DFT results

[MACE-MPA-0 (machine-learned potential)] Ge₂RhVTe₆ (R3), sheet, 1-layer slab (remark: doubtful: it includes the strain energy of another functional's geometry): energy of formation = -0.24 eV per atom
[PBE+D3(BJ)] HgSnSe₃ (P3m1): density of states within about 0.2 eV of the Fermi level = 0.517 states/eV per atom
[HSE06@PBE] B3 BeTe(110) surface, slab thickness = 13.9 Å: ionization potential = 5.57 eV
[DFT-PBEsol] GaAl (R-3m), (10-10) surface, 6.7 Å film (remark: doubtful): density of states within about 0.2 eV of the Fermi level = 0.343 states/eV per atom
[WC] YScAl2O6 (Imm2): computed band gap = 3.73 eV
[rev-vdW-DF2] In2ClBr (Amm2), sheet, 1 layer: energy of formation = -0.82 eV per atom
[DFT-PBEsol] HfVO₄ (Cmmm), Ti_Hf, 1-in-4 replacement: lattice constant a = 6.496 Å, lattice constant b = 6.564 Å, lattice constant c = 3.024 Å, mean distance from the doped site to its 6 nearest neighbours = 1.959 Å, change in volume per atom = -2.314 %
[DFT-HSE06] ordered GeS₀.₂Se₀.₄Te₀.₄(010) surface (Cm), slab thickness = 4.0 Å: ionization potential = 5.23 eV